r2SCAN run on hexagonal Cu2LaNi3 (space group P6/mmm) finished: a = 5.047 angstrom, c lattice constant = 3.931 angstrom
PBEsol run on Sr2MgMoO6 (space group P-1), Se substituting for O (site 1 of 3), 1 in 18 finished: a = 5.675 angstrom, lattice parameter b = 5.779 angstrom, c lattice constant = 5.567 angstrom, average distance from the dopant site to its 2 nearest neighbors = 2.461 angstrom, relative change in mean atomic volume = 7.121 %
r2SCAN run on tetragonal Al5CoTa (space group P4/mmm), substitutional ruthenium impurity at the cobalt site, 1-in-4 replacement finished: a = 4.061 angstrom, c lattice constant = 6.527 angstrom, average distance from the dopant site to its 8 nearest neighbors = 2.459 angstrom, relative change in mean atomic volume = 1.566 %
r2SCAN run on tetragonal AlZn (space group P4/mmm), substitutional copper impurity at the zinc site, 1-in-16 replacement finished: a = 2.793 angstrom, c lattice constant = 3.895 angstrom, average distance from the dopant site to its 12 nearest neighbors = 2.744 angstrom, relative change in mean atomic volume = -0.837 %